[r2SCAN on r2SCAN+rVV10 geometries] bare C54-TiSi2(001), O atom (bonded to C; one of 2 alike) of intact adsorbed dicobalt hexacarbonyl tert-butylacetylene, coverage 0.64 per nm² (remark: the thin slab distorts; the surface is metastable, as it has a lower form; partly dissociated, with a bond stretched by over 18%; a charge-transfer final state, so the main line may lie higher): Bader charge of O with the core hole (hole charge included) = -0.72 e, Bader electron gain ΔN of the adsorbate in response to core ionization (overestimates the transferred charge) = 0.92
[r2SCAN on r2SCAN+rVV10 geometries] monoclinic HfO2(-111) hydroxylated to 2.3 bridged and 2.3 terminal OH groups/nm², O atom (bonded to C, and to Hf of the surface; one of 3 alike) of intact adsorbed dicobalt hexacarbonyl tert-butylacetylene, coverage 0.76 × 10¹⁴ cm⁻² (remark: less sure, as electrons probably drifted into a level that the hole pulls down): Bader charge of O with the core hole (hole charge included) = -0.73 e, Bader electron gain ΔN of the adsorbate in response to core ionization (overestimates the transferred charge) = 0.09
[r2SCAN] divanadium nitride (space group #162), O interstitial, O in another low-energy site, 6×V + 1×N coordination, host N moved off the lattice sites, 1.89 Å away from the nearest ideal V site: O Bader charge = -1.36 e, Bader atomic volume of oxygen = 8.3 Å3
[r2SCAN on r2SCAN+rVV10 geometries] α-cristobalite SiO2(101) surface with 4.9 single silanol groups per nm², surface O atom (bonded to H and Si, and to Ru of the adsorbate; level with the adsorbate-free surface's top heavy atom) beside the adsorbed product of the step O-Ru(C5H5)* + HCOOH → O-Ru(O2CH)* + CpH (earlier: RuCp2 binds at O-H and loses Cp as CpH), coverage 0.61 × 10¹⁴ cm⁻² (remark: the product may have lower forms): ground-state partial charge on O from Bader analysis = -1.41 e, Bader charge of O with the core hole (hole charge included) = -0.85 e
[r2SCAN on r2SCAN+rVV10 geometries] hydroxylated monoclinic ZrO2(-111), with 4.5 bridging OH per nm², surface O atom (bonded to H and Zr, and to Si of the adsorbate; 0.1 Å above the adsorbate-free surface's top heavy atom) beside intact adsorbed Si2H6, coverage 0.75 per nm² (remark: a bond of the surface opens): ground-state partial charge on O from Bader analysis = -1.43 e, Bader charge of O with the core hole (hole charge included) = -0.89 e
[r2SCAN] amorphous SiO2 capacitor with Ru(0001) electrodes and 1.1 excess O atoms per nm², O atom (bonded to 1 Nb at 1.80 Å and 1 Ru at 2.05 Å with an angle of 98°; bonded to the added Nb; 2.1 Å into the amorphous SiO2 from the electrode's outer plane) at Nb on Si's site (2.5 Å into the amorphous SiO2 from the electrode's outer plane) in a stack (remark: one small model of the interface): Bader partial charge q of oxygen (ground state) = -1.01 e, change in the atom's electron count on creating its core hole, for bands within about 1 eV of the Fermi level = -0.01
[r2SCAN] anatase (titania), Y on the Ti site paired with Mg on the Ti site, defect charge of -1: Q_O (Bader, single atom at r = 3.0 Å from the defect centre) = -1.20 e, Q_O (Bader, single atom at r = 3.2 Å from the defect centre) = -1.20 e, avg. Bader charge (2 Ti sites, 3.4 Å from defect center) = 2.32 e, Q_O (Bader, single atom at r = 3.7 Å from the defect centre) = -1.20 e, Q_O (Bader, single atom at r = 4.1 Å from the defect centre) = -1.19 e, Q_O (Bader, single atom at r = 5.9 Å from the defect centre) = -1.13 e
[r2SCAN] hexagonal La2O3 (space group P-3m1), Hf on La's site next to Zr on La's site, charge +2, on the O site with 4 La at 2.37 to 2.45 Å: avg. Bader charge (2 O sites, 3.9 Å from defect center) = -1.41 e, Q_O (Bader, single atom at r = 4.0 Å from the defect centre) = -1.41 e, Q_La (Bader, single atom at r = 4.0 Å from the defect centre) = 2.10 e, Q_O (Bader, single atom at r = 4.3 Å from the defect centre) = -1.41 e, avg. Bader charge (2 La sites, 5.4 Å from defect center) = 2.09 e
[r2SCAN] single O atom inserted into amorphous W2N, single periodic cell, energetically preferred site, surrounded by W at 2.08, 2.22, 2.30, 2.37, 2.46 Å (remark: a most stable site has a host atom moved to another place, and a lower one may have been missed; a learned potential made the glass): net Bader charge of the oxygen atom = -1.22 e, approx. partial volume V_O = 1.9 Å3, largest shift in a host atom's position (one nitrogen atom) = 3.60 angstrom
[r2SCAN] α-Al2O3 (space group R-3c), Zr on Al's site next to Zr on Al's site, charge 0 (remark: the ground state's spin is unsure): avg. Bader charge (3 O sites, 1.7 Å from defect center) = -1.54 e, avg. Bader charge (6 O sites, 2.9 Å from defect center) = -1.60 e, avg. Bader charge (5 Al sites, 3.0 Å from defect center) = 2.51 e, avg. Bader charge (2 O sites, 4.6 Å from defect center) = -1.68 e
[r2SCAN on r2SCAN+rVV10 geometries] Ge(100)-2×1 surface saturated with H–Ge–Ge–OH dimers, all oriented the same way within a row, surface O atom (bonded to Ge, and to Zn of the adsorbate; level with the adsorbate-free surface's top heavy atom) beside the adsorbed product of the step O-H* + ZnEt2 → O-ZnEt* + C2H6, coverage 0.78 × 10¹⁴ cm⁻² (remark: the product may have lower forms): ground-state partial charge on O from Bader analysis = -1.22 e, Bader charge of O with the core hole (hole charge included) = -0.75 e
[r2SCAN] orthorhombic Hf0.5Zr0.5O2 capacitor with TiN(111) electrodes and an excess of 5.6 oxygen atoms per nm², added O atom (bonded to 2 Ti at 2.01 to 2.20 Å and 2 Zr at 2.18 to 2.28 Å; 1.5 Å into the orthorhombic Hf0.5Zr0.5O2 from the electrode's outer plane that the polarization points away from) at interstitial O (1.5 Å into the orthorhombic Hf0.5Zr0.5O2 from the electrode's outer plane that the polarization points away from) in a stack (remark: one small model of the interface; the oxide has a head-to-head domain wall; includes a wider rearrangement of the stack; atoms move off their sites): Bader partial charge q of oxygen (ground state) = -1.35 e, change in the atom's electron count on creating its core hole, for bands within about 1 eV of the Fermi level = -0.02